Li$_3$Ge$_3$P$_7$ [P2$_1$/m]
functional: r2SCAN + SOC
r2SCAN E$_g$ w/ SOC: 0.87 eV

YPtCuGe2 [I-4m2]
functional: r2SCAN meta-GGA
Fermi-level density of states: 0.33 per eV per atom

Tl3Bi3UTe8 [R-3m]
functional: r2SCAN+rVV10
E$_{form}$: -0.45 eV per atom

LaNiCuIn$_5$ [Imm2]
functional: r2SCAN meta-GGA
average volume per atom: 21.8 Å3/atom

Cu3Au-type PdAu$_3$
functional: r2SCAN meta-GGA
imaginary part of the dielectric constant due to interband transitions at 0.5 eV: 5.1
imaginary part of the dielectric constant due to interband transitions at 0.75 eV: 2.6
imaginary part of the dielectric constant due to interband transitions at 1 eV: 11
imaginary part of the dielectric constant due to interband transitions at 1.25 eV: 17
imaginary part of the dielectric constant due to interband transitions at 1.5 eV: 16
imaginary part of the dielectric constant due to interband transitions at 2 eV: 13

Cs$_2$MgMnF$_6$ [R3m]
functional: HSE06 hybrid DFT
computed direct gap E$_g$^dir: 6.08 eV

C$_8$N$_4$S$_3$ [P2$_1$/c]
functional: r2SCAN+rVV10
avg. Bader charge (C): 0.42 e
avg. Bader charge (N): -1.24 e
avg. Bader charge (S): 0.54 e

NdPt$_2$Ge$_2$ [I4/mmm]
functional: r2SCAN meta-GGA
plasma frequency: 5.18 eV
v$_F$,rms: 6.21 ×10⁵ m/s
ρ$_{0λ}$ product: 12.3 ×10⁻¹⁶ Ω m²
minimum plasma energy ħω_p: 4.76 eV
maximum Drude plasma frequency: 5.95 eV
ρ$_{0λ}$ along the best axis: 10.2 ×10⁻¹⁶ Ω m²

LaAtBr$_2$ [P2$_1$/m]
functional: r2SCAN+rVV10
m$_e$* (14° from [101]): 20 mₑ
m$_e$* (10° from [10$\bar{1}$]): 24 mₑ
electron mass parallel to the b-axis: 44 mₑ

Sr$_2$LaMn$_2$O$_7$ [I4mm]
functional: HSE06 hybrid DFT
computed spin-resolved band gap (one channel): 3.97 eV

Cs$_2$KAlSb$_2$ [Ibam]
functional: r2SCAN+rVV10
Al–Sb nearest-neighbor distance: 2.76 Å
K–Sb nearest-neighbor distance: 3.44 Å
Cs–Sb nearest-neighbor distance: 3.74 Å

Mg$_2$In$_2$S$_5$ [P$\bar{3}$m1]
functional: r2SCAN + SOC
spin splitting of the valence band: 0.00 meV
k-linear spin-splitting coefficient of the valence band: 0.00 eV Å
conduction-band spin splitting: 0.00 meV
k-linear conduction-band spin-splitting coefficient: 0.00 eV Å

Ba$_3$F$_8$ [Cm]
functional: r2SCAN meta-GGA
average volume per atom: 17.6 Å3/atom

B2 HoRh
functional: r2SCAN meta-GGA
rigidity modulus: 38.8 GPa
Young modulus: 106 GPa
Poisson's ratio (μ): 0.36
ρ$_{calc}$: 11.5 g/cc
bulk modulus (K): 125 GPa
universal anisotropy index A^U: 0.01

CsPu2F8 [C2/m]
functional: r2SCAN+U
Pu–F nearest-neighbor distance: 2.29 Å
Cs–F nearest-neighbor distance: 3.00 Å

Ca$_4$PI$_5$ [C2/m]
functional: r2SCAN+rVV10
avg. Bader charge (Ca): 1.49 e
avg. Bader charge (P): -2.06 e
avg. Bader charge (I): -0.78 e